We ran GGA-PBEsol on CsBH4 (001) [F-43m, no. 216] (3.6 Å thick film) and found that its ionization energy is 6.2 eV. We ran LDA+SOC on a 2D slab of SbTeCl [P3m1, no. 156] (2L) (remark: doubtful) and found that its ionization energy is 6.8 eV. We ran r²SCAN on the (100) surface of NaAuO2 [Cmcm] (3.6 Å film) and found that its ionization energy is 5.0 eV. We ran rev-vdW-DF2 on SnAg2STe2 (100) [Cmc2_1, no. 36] (6.6 Å thick film) and found that its ionization energy is 5.3 eV. We ran GGA-PBEsol on Rh2O3(II)-type Ga2O3 (100) (7.4 Å thick film) and found that its ionization energy is 6.6 eV. We ran HISS on RhInO3 perovskite (100) (10.8 Å thick film) and found that its ionization energy is 6.7 eV. We ran r2SCAN-L on a 2D slab of ReMoTaSe6 and found that its ionization energy is 5.1 eV. We ran GGA-PBEsol on the (010) surface of Bi3InTe6 [Cmc21] (7.6 Å film) and found that its ionization energy is 5.1 eV. We ran r²SCAN on NaKTeBr6 (11-20) [P312, no. 149] (14.7 Å thick film) and found that its ionization energy is 6.3 eV. When the (010) surface of In2Ga2As3Sb [Cm] (10.6 Å film) is calculated with GGA-PBEsol, the ionization energy is 4.8 eV. When chalcopyrite GaCuTe2 (110) (6.4 Å thick film) is calculated with GGA-PBEsol, the ionization energy is 4.9 eV. We ran HSE on a sheet of Sc2Se3 and found that its ionization energy is 7.0 eV.